Simulation summary

Task: estimate the r2SCAN+D3(BJ) result for a Ga-on-In substitution (GaIn) (site 3 of 3) in monoclinic In3SSe2 (C2/m, No. 12) (on 1 of 18 sublattice sites).
Answer: calculated largest spacing between adjacent energy levels near the Fermi level 1.544 eV and calculated occupied-unoccupied gap 1.544 eV

Task: estimate the SCAN+rVV10 result for a (001)-oriented slab of Al8FeRh2 (ca. 11 Å thick, in the ordered crystal's own setting) (remark: not the ground state; doubtful).
Answer: electron spin polarization in an energy window around EF 4.56 %

Task: estimate the HISS+SOC result for the (0 1 0) surface plane of cotunnite HfO2 (Pnma, No. 62) (8.2 Å thick film).
Answer: ionization potential 8.90 eV

Task: estimate the rev-vdW-DF2 result for monoclinic ordered Hf0.5Ti0.5Te2 (P2/m, No. 10) (remark: doubtful).
Answer: average DOS within approximately ±0.4 eV of the Fermi level 0.433 states/eV per atom

Task: estimate the SevenNet-0 (machine-learned potential) result for an As-on-Ge substitution (AsGe) (4-fold site) in orthorhombic GaGe3Pd4Y2 (C222, No. 21) (on 1 of 9 sublattice sites).
Answer: ΔE_sub 0.12 eV

Task: estimate the r2SCAN result for the (0 0 1) surface plane of orthorhombic AsPd8Zn2 (Immm, No. 71) (13.2 Å thick film).
Answer: work function 4.94 eV

Q: What does HSE06 give for a Ge-on-Al substitution (GeAl) in hexagonal AlHf3N2 (P63/mmc, No. 194) (on 1 of 8 sublattice sites)?
A: The ΔE_sub is -0.23 eV.

Task: estimate the PBEsol result for the (1 1 0) surface plane of monoclinic AgAu4 (C2/m, No. 12) (6.9 Å thick film).
Answer: work function 5.11 eV

Task: estimate the r2SCAN result for a Pb-on-Ta substitution (PbTa) in 211 MAX phase AlCTa2 (on 1 of 16 sublattice sites).
Answer: average DOS within approximately ±0.4 eV of the Fermi level 0.327 states/eV per atom

Task: estimate the PBEsol result for rhombohedral BaBiO3 (R-3).
Answer: average DOS within approximately ±0.4 eV of the Fermi level 0.077 states/eV per atom

Task: estimate the r2SCAN result for monoclinic Cd2STe5Zn4 (Cm, No. 8).
Answer: formation enthalpy -0.60 eV atom⁻¹

Task: estimate the r2SCAN+D3(BJ)-ATM result for trigonal Al2Ga3Y (P-3m1, No. 164).
Answer: average DOS within approximately ±0.4 eV of the Fermi level 0.219 states/eV per atom